Computed values

Compound; Symmetry; Functional; Remark; Result; observed
Mg4PtF12; P21212, no. 18; r2SCAN; -; formation energy from the elements -3.10 eV per atom; -
Mg2TiB4; R-3m; r2SCAN; -; formation energy from the elements -0.53 eV per atom; -
BaCu10MnSb4S13; Fmm2; r2SCAN; the magnetic order is undecided; total magnetic moment per atom 0.17 Bohr magnetons per atom; -
PbB2O4; R3c, no. 161; r2SCAN; with spin-orbit coupling; energy relative to the most stable decomposition products 46 meV per atom; -
Cs2Se2; Immm, no. 71; r²SCAN+rVV10; -; "density 3.74 g/cm³; cohesive energy E_c 2.88 eV per atom"; -
Th2CoGe2; C2/m; r2SCAN; -; total magnetic moment per atom 0.00 Bohr magnetons per atom; -
LiZn10GaGe8Se16S12; C2, no. 5; r²SCAN+rVV10; -; volume 23.2 Å^3/atom; -
Cs2LaTh5O11N; Pm, no. 6; HSE06; -; formation energy from the elements -3.30 eV per atom; -
Ca4Zn4As2Te3Se2; P-3m1, no. 164; r²SCAN+rVV10; -; volume 25.5 Å^3/atom; -
α-AgSbS2; C2/c; r²SCAN+rVV10; -; "density 5.25 g/cm³; energy relative to the most stable decomposition products -4 meV per atom; cohesive energy E_c 3.29 eV per atom"; density = 5.25 g/cm³ (miargyrite)
Ti7O13; P-1, no. 2; r²SCAN+U; -; compression modulus 196 GPa; -
Sr3PbAl2Sb2O12; Pn-3m, no. 224; r2SCAN; -; "density 6.75 g/cm³; energy relative to the most stable decomposition products 27 meV per atom; cohesive energy E_c 5.28 eV per atom"; -